Calculated properties

r2SCAN gives tetragonal CaB4 (calcium tetraboride) (P4/mbm) an absorptive part of the interband relative permittivity at 0.5 eV of 1.5, an absorptive part of the interband relative permittivity at 0.75 eV of 6.1, an absorptive part of the interband relative permittivity at 1 eV of 5.9, an absorptive part of the interband relative permittivity at 1.25 eV of 6.1, an absorptive part of the interband relative permittivity at 1.5 eV of 6.6 and an absorptive part of the interband relative permittivity at 2 eV of 6.2.

r2SCAN predicts that hexagonal U2Ga3Al (P63/mmc) has an absorptive part of the interband relative permittivity at 0.5 eV of 61, an absorptive part of the interband relative permittivity at 0.75 eV of 62, an absorptive part of the interband relative permittivity at 1 eV of 54, an absorptive part of the interband relative permittivity at 1.25 eV of 47, an absorptive part of the interband relative permittivity at 1.5 eV of 32 and an absorptive part of the interband relative permittivity at 2 eV of 31.

r2SCAN gives tetragonal W2RuB2 (P4/mnc) an absorptive part of the interband relative permittivity at 0.5 eV of 78, an absorptive part of the interband relative permittivity at 0.75 eV of 53, an absorptive part of the interband relative permittivity at 1 eV of 60, an absorptive part of the interband relative permittivity at 1.25 eV of 60, an absorptive part of the interband relative permittivity at 1.5 eV of 51 and an absorptive part of the interband relative permittivity at 2 eV of 36.

r2SCAN gives tetragonal HfNbCu (P4/nmm) an absorptive part of the interband relative permittivity at 3 eV of 20 and an absorptive part of the interband relative permittivity at 5 eV of 12.

r2SCAN predicts that orthorhombic Y4Pt3Sn (Pmm2) has an absorptive part of the interband relative permittivity at 0.5 eV of 42, an absorptive part of the interband relative permittivity at 0.75 eV of 23, an absorptive part of the interband relative permittivity at 1 eV of 29, an absorptive part of the interband relative permittivity at 1.25 eV of 24, an absorptive part of the interband relative permittivity at 1.5 eV of 21 and an absorptive part of the interband relative permittivity at 2 eV of 13.

r2SCAN predicts that tetragonal Sr4SnBi (P4/mmm) has an absorptive part of the interband relative permittivity at 0.5 eV of 0.14, an absorptive part of the interband relative permittivity at 0.75 eV of 0.13, an absorptive part of the interband relative permittivity at 1 eV of 0.32, an absorptive part of the interband relative permittivity at 1.25 eV of 0.73, an absorptive part of the interband relative permittivity at 1.5 eV of 3.7 and an absorptive part of the interband relative permittivity at 2 eV of 5.8.

r2SCAN gives orthorhombic Y4NiCu3 (Pmm2) an absorptive part of the interband relative permittivity at 3 eV of 7.7 and an absorptive part of the interband relative permittivity at 5 eV of 5.3.

r2SCAN predicts that Zn4Ga2Al (R-3m) has an absorptive part of the interband relative permittivity at 3 eV of 6.7 and an absorptive part of the interband relative permittivity at 5 eV of 1.4.

r2SCAN gives Mg6In5Sn (Immm) an absorptive part of the interband relative permittivity at 0.5 eV of 41, an absorptive part of the interband relative permittivity at 0.75 eV of 13, an absorptive part of the interband relative permittivity at 1 eV of 38, an absorptive part of the interband relative permittivity at 1.25 eV of 25, an absorptive part of the interband relative permittivity at 1.5 eV of 15 and an absorptive part of the interband relative permittivity at 2 eV of 26.

r2SCAN predicts that LaMg2Ru (Cmcm) has an absorptive part of the interband relative permittivity at 0.5 eV of 81, an absorptive part of the interband relative permittivity at 0.75 eV of 36, an absorptive part of the interband relative permittivity at 1 eV of 24, an absorptive part of the interband relative permittivity at 1.25 eV of 26, an absorptive part of the interband relative permittivity at 1.5 eV of 22 and an absorptive part of the interband relative permittivity at 2 eV of 18.

r2SCAN gives monoclinic Sc6HfZr5 (C2/m) an absorptive part of the interband relative permittivity at 0.5 eV of 73, an absorptive part of the interband relative permittivity at 0.75 eV of 47, an absorptive part of the interband relative permittivity at 1 eV of 38, an absorptive part of the interband relative permittivity at 1.25 eV of 31, an absorptive part of the interband relative permittivity at 1.5 eV of 25 and an absorptive part of the interband relative permittivity at 2 eV of 14.

r2SCAN predicts that monoclinic Ta5Mn (C2/m) has an absorptive part of the interband relative permittivity at 3 eV of 19 and an absorptive part of the interband relative permittivity at 5 eV of 13.

r2SCAN+rVV10 predicts that tetragonal Ba2CuAu3Bi4 (P-4m2) has an absorptive part of the interband relative permittivity at 0.5 eV of 19, an absorptive part of the interband relative permittivity at 0.75 eV of 21, an absorptive part of the interband relative permittivity at 1 eV of 17, an absorptive part of the interband relative permittivity at 1.25 eV of 17, an absorptive part of the interband relative permittivity at 1.5 eV of 19 and an absorptive part of the interband relative permittivity at 2 eV of 18.

r2SCAN gives monoclinic Ag7Zn2Al3 (P2/m) an absorptive part of the interband relative permittivity at 3 eV of 9.1 and an absorptive part of the interband relative permittivity at 5 eV of 3.3.

r2SCAN gives trigonal Au4ZnIn2Sn3 (P3m1) an absorptive part of the interband relative permittivity at 3 eV of 8.8 and an absorptive part of the interband relative permittivity at 5 eV of 4.0.

r2SCAN gives Ba3Bi2ScO9 (P-3m1) an absorptive part of the interband relative permittivity at 0.5 eV of 0.00, an absorptive part of the interband relative permittivity at 0.75 eV of 0.00, an absorptive part of the interband relative permittivity at 1 eV of 0.00, an absorptive part of the interband relative permittivity at 1.25 eV of 0.21, an absorptive part of the interband relative permittivity at 1.5 eV of 1.7 and an absorptive part of the interband relative permittivity at 2 eV of 1.3.